DFT results

When SrCoSi [P4/nmm] is calculated with r²SCAN+rVV10, the average net Bader charge per Sr atom is 1.17 e, the average net Bader charge per Co atom is -0.62 e and the average net Bader charge per Si atom is -0.55 e.